Simulation summary

NiCoMnGe (F-43m), (1 1 0) surface
functional: RPBE
adsorption energy of intact CO (RPBE): -1.60 eV

WGe2 (I4/mmm), (001) surface
functional: RPBE
adsorption energy of intact CO (RPBE): -0.49 eV